Calculated properties

MoS10Ta4 in Cm, 2D sheet, number of layers: 2; DFT (r2SCAN); mean density of states in a window of roughly ±0.2 eV centred on EF: 0.459 states/eV per atom